Simulation summary

hybrid DFT (HSE06) run on Dy2O2S (P-3m1), electrons finished: maximum power factor per unit relaxation time (PF/τ) for Seebeck magnitudes ≥ 100 μV/K at 600 K = 22 ×10¹⁰ W/(m K² s)
r2SCAN + spin-orbit coupling run on orthorhombic ZnP₂ (No. 33), holes finished: maximum PF/τ at room temperature = 27 ×10¹⁰ W/(m K² s), maximum PF/τ at 600 K = 72 ×10¹⁰ W/(m K² s), maximum PF/τ at 900 K = 98 ×10¹⁰ W/(m K² s)
HSE06 + spin-orbit coupling run on zinc-blende MgSe, holes finished: maximum PF/τ at room temperature = 11 ×10¹⁰ W/(m K² s), maximum PF/τ at 600 K = 36 ×10¹⁰ W/(m K² s), maximum PF/τ at 900 K = 67 ×10¹⁰ W/(m K² s)
HSE06 + spin-orbit coupling run on monoclinic Ba₅Zn₂(BO₃)₄F₂ (No. 15), conduction electrons finished: maximum PF/τ at room temperature = 3.1 ×10¹⁰ W/(m K² s), maximum PF/τ at 600 K = 7.5 ×10¹⁰ W/(m K² s), maximum PF/τ at 900 K = 11 ×10¹⁰ W/(m K² s)
HSE06 + spin-orbit coupling run on orthorhombic La₂Si₄CN₆ (No. 62), holes finished: maximum PF/τ at room temperature = 4.5 ×10¹⁰ W/(m K² s), maximum PF/τ at 600 K = 8.5 ×10¹⁰ W/(m K² s), maximum PF/τ at 900 K = 11 ×10¹⁰ W/(m K² s)
r2SCAN + spin-orbit coupling run on rhombohedral RbIn₃Cr₂O₈(OH)₆ (No. 166), conduction electrons (remark: The electrons are so heavy that they may hop rather than move in bands, which the calculation assumes) finished: maximum PF/τ at room temperature = 9.8 ×10¹⁰ W/(m K² s), maximum PF/τ at 600 K = 9.6 ×10¹⁰ W/(m K² s), maximum PF/τ at 900 K = 8.1 ×10¹⁰ W/(m K² s)
HSE06 + spin-orbit coupling run on tetragonal CaSn₄Te₅ (No. 139), conduction electrons finished: maximum PF/τ at room temperature = 13 ×10¹⁰ W/(m K² s), maximum PF/τ at 600 K = 53 ×10¹⁰ W/(m K² s), maximum PF/τ at 900 K = 120 ×10¹⁰ W/(m K² s)
HSE06 + spin-orbit coupling run on monoclinic RbVO₂(SeO₄)·3H₂O (No. 4), holes (remark: The holes are so heavy that they may hop rather than move in bands, which the calculation assumes) finished: maximum PF/τ at room temperature = 1.6 ×10¹⁰ W/(m K² s), maximum PF/τ at 600 K = 0.93 ×10¹⁰ W/(m K² s), maximum PF/τ at 900 K = 0.78 ×10¹⁰ W/(m K² s)
HSE06 + spin-orbit coupling run on monoclinic SrAuScSe₃ (No. 11), conduction electrons finished: maximum PF/τ at room temperature = 4.9 ×10¹⁰ W/(m K² s), maximum PF/τ at 600 K = 11 ×10¹⁰ W/(m K² s), maximum PF/τ at 900 K = 17 ×10¹⁰ W/(m K² s)
r2SCAN + spin-orbit coupling run on orthorhombic Bi₂O₂S (No. 58), holes (remark: The undoped crystal's own electrons and holes change the coefficient by 10 μV/K or more up to 10¹⁸ per cm³ at 900 K, and the second set's often at heavier doping and lower temperature too. Those values hang on the gap, and on giving electrons and holes the same relaxation time. r2SCAN usually makes a gap too narrow. HSE06 gives these bands a gap of 1.25 eV) finished: maximum PF/τ at room temperature = 26 ×10¹⁰ W/(m K² s), maximum PF/τ at 600 K = 75 ×10¹⁰ W/(m K² s), maximum PF/τ at 900 K = 100 ×10¹⁰ W/(m K² s)
r2SCAN + spin-orbit coupling run on hexagonal AgAuAl₂O₄ (No. 187), conduction electrons (remark: The undoped crystal's own electrons and holes change the coefficient by 10 μV/K or more up to 10¹⁸ per cm³ at 600 K and up to 10¹⁹ at 900 K, and the second set's often at heavier doping and lower temperature too. Those values hang on the gap, and on giving electrons and holes the same relaxation time. r2SCAN usually makes a gap too narrow. HSE06 gives these bands a gap of 1.36 eV) finished: maximum PF/τ at room temperature = 4.5 ×10¹⁰ W/(m K² s), maximum PF/τ at 600 K = 12 ×10¹⁰ W/(m K² s), maximum PF/τ at 900 K = 19 ×10¹⁰ W/(m K² s)
r2SCAN + spin-orbit coupling run on Ag2BeSnS4 (I-4), electrons finished: maximum power factor per unit relaxation time (PF/τ) for Seebeck magnitudes ≥ 100 μV/K at 600 K = 4.9 ×10¹⁰ W/(m K² s), maximum power factor per unit relaxation time (PF/τ) for Seebeck magnitudes ≥ 100 μV/K at 900 K = 10 ×10¹⁰ W/(m K² s)